transition-state theory with Eckart tunneling on ωB97M-V//ωB97X-D3(BJ) gives the gas-phase oxygen atom transfer (OAT) reaction of IrH(PF₃)₃ with N₂O forming IrH(O)(PF₃)₃ and N₂ (remark: this method missed its lab check on rates; needs a change of spin, so may be far slower; strong spin-orbit coupling is left out; a far lower saddle may exist) a log10 of the rate constant in cm³ molecule⁻¹ s⁻¹ (100 °C, singlet path, high-pressure limit) of -35.3, a log10 of the rate constant in cm³ molecule⁻¹ s⁻¹ (200 °C, singlet path, high-pressure limit) of -30.8, a log10 of the rate constant in cm³ molecule⁻¹ s⁻¹ (300 °C, singlet path, high-pressure limit) of -27.8 and a log10 of the rate constant in cm³ molecule⁻¹ s⁻¹ (400 °C, singlet path, high-pressure limit) of -25.6.
transition-state theory with Eckart tunneling on r2SCAN-D4//ωB97X-D3(BJ) predicts that the gas-phase abstraction Rh(EtCp)(cod) + H → Rh(cyclo[CH2CH2CHCHCH2CHCHCH])(EtCp) + H2 (cod: 1,5-cyclooctadiene) (remark: not checked against measurements) has a log10 of the rate constant in cm³ molecule⁻¹ s⁻¹ (100 °C, high-pressure limit) of -9.0, a log10 of the rate constant in cm³ molecule⁻¹ s⁻¹ (200 °C, high-pressure limit) of -9.2, a log10 of the rate constant in cm³ molecule⁻¹ s⁻¹ (300 °C, high-pressure limit) of -9.4 and a log10 of the rate constant in cm³ molecule⁻¹ s⁻¹ (400 °C, high-pressure limit) of -9.5.
transition-state theory with Eckart tunneling on PW6B95-D3(BJ)//ωB97X-D3(BJ) gives the gas-phase reaction WOF₄ + CH₃SH → WO(CH₃S)F₃ + HF (remark: the same calculation in ωB97M-V missed its lab check on rates) a log10 of the rate constant in cm³ molecule⁻¹ s⁻¹ (100 °C, high-pressure limit) of -20.2, a log10 of the rate constant in cm³ molecule⁻¹ s⁻¹ (200 °C, high-pressure limit) of -18.9, a log10 of the rate constant in cm³ molecule⁻¹ s⁻¹ (300 °C, high-pressure limit) of -18.0 and a log10 of the rate constant in cm³ molecule⁻¹ s⁻¹ (400 °C, high-pressure limit) of -17.4.
transition-state theory with Eckart tunneling on ωB97M-V//ωB97X-D3(BJ) predicts that IrH(PF₃)₃ + HCl → IrH₂Cl(PF₃)₃ (gas phase, oxidative addition) (remark: this method missed its lab check on rates; may be far slower at low pressure) has a log10 of the rate constant in cm³ molecule⁻¹ s⁻¹ (100 °C, high-pressure limit) of -14.0, a log10 of the rate constant in cm³ molecule⁻¹ s⁻¹ (200 °C, high-pressure limit) of -14.0, a log10 of the rate constant in cm³ molecule⁻¹ s⁻¹ (300 °C, high-pressure limit) of -13.9 and a log10 of the rate constant in cm³ molecule⁻¹ s⁻¹ (400 °C, high-pressure limit) of -13.9.